r2SCAN with HSE06 band edges predicts that a S substitutional on F (SF) in silver tetrafluoroaurate in I4/mcm, no. 140 (in the growth environment that most promotes this defect) has a defect formation energy at the valence band maximum (q = +1) of 2.42 eV, a defect formation energy at the valence band maximum (q = 0) of 3.33 eV and a defect formation energy at the valence band maximum (q = -1) of 5.20 eV.
r2SCAN+rVV10 with HSE06 band edges predicts that As on the P site (AsP) in CuPt-ordered In2AsP in R3m, no. 160 (in the growth environment that most promotes this defect) (remark: Its formation energy is below zero at every Fermi level, so either the crystal takes up this defect in bulk, or a competing phase that would limit it isn't listed) has a defect formation energy at the valence band maximum (q = 0) of -0.18 eV.
r2SCAN with HSE06 band edges gives a missing Ba atom (VBa) in Ba3In2O6 in I4/mmm, no. 139 (4e site, x = 0, y = 0, z = 0.18, in the growth limit that most favours the defect) (remark: further charges may be stable) a defect formation energy at the valence band maximum (q = -1) of 4.25 eV and a defect formation energy at the valence band maximum (q = -2) of 4.85 eV.
r2SCAN+rVV10 with HSE06 band edges predicts that a F substitutional on S (FS) in SiSeS in P2_1/c, no. 14 (in the growth environment that most promotes this defect) has a defect formation energy at the valence band maximum (q = +1) of 0.16 eV, a defect formation energy at the valence band maximum (q = 0) of 1.70 eV and a defect formation energy at the valence band maximum (q = -1) of 3.87 eV.